Calculated properties

Task: estimate the r²SCAN with HSE06 band edges + a polaron self-interaction correction result for Na at the Ge position (Na_{Ge}) in rutile germanium dioxide [P42/mnm] (remark: an unsure finite-size correction).
Answer: zero-phonon energy for electron capture at a centre of charge -2 1.79 eV, reorganisation energy λ for electron capture by a centre of charge -2 1.15 eV, average phonon energy for electron capture in charge state -2 63 meV, lower-bound Huang-Rhys factor for capture of an electron by the defect with charge -2 18.3 and classical ΔE_b for nonradiative electron capture at charge -2 0.09 eV